Nb6InSb(321) slab (#200) by GGA-PBEsol → γ_surf 2.25 J/m2
Zn3BeS4(310) slab (#215) by r2SCAN meta-GGA → γ_surf 0.83 J/m2
Cu2HgSiTe4(100) slab (#82) by r2SCAN meta-GGA → γ_surf 0.41 J/m2
MnZn3 (P63/mmc), (0001) surface by r2SCAN meta-GGA → γ_surf 1.03 J/m2